Compound, Case, Functional, "Closest germanium–arsenic distance, charge state +4 [Å]", Displacement of Ge from the lattice site in charge state +4 [Å]
alpha-As2Se3, "point defect Ge_Se, site 4e (2 × As, mean bond length 2.43 Å)", DFT-HSE06, 2.58, 1.92